DFT results

Crystal & Symmetry & Functional & Result \\
\hline
Sn₂InNi₉ & P6̄m2, No. 187 & PET-OMat-S (machine-learned potential) & lowest zone-centre optic mode frequency (negative when imaginary) 41.05 cm⁻¹ \\
Na2CdSiS4 & I-42m & HSE06 & computed minimum vertical band gap 3.519 eV \\